DFT results

Sr$_{4}$Co$_{6}$MoO$_{16}$ (Fmm2, #42) by PBE+U -> maximum local spin moment 2.950 μB
Re$_{6}$Pb$_{2}$MnO$_{18}$ (R-3m, #166) by PBE+U -> maximum local spin moment 4.750 μB